Simulation summary

Within HSE06 on r2SCAN geometries, a Ga atom (bonded to 4 O; 2.62 Å from the defect) at an O vacancy holding one H (charge -1; as H on metal; the missing O was bonded to 2 In and 1 Ga; nearest metals Ga at 1.7 Å, In at 1.8 Å, In at 2.2 Å, Ga at 3.3 Å and Zn at 3.5 Å) in amorphous phase of InGaZnO4 (3 K/ps quench) (remark: such values missed their lab check; a learned potential made the glass; it may ionize in a larger cell; metals trap two of the electrons, and in HSE06 such forms are almost never as stable as charge +1) is found to have a gallium-71 quadrupolar coupling C_Q of -18.8 MHz.